Computed values

YBiTe3 (space group R3m, rhombohedral) / HSE06+D3 / computed energy band gap: 1.13 eV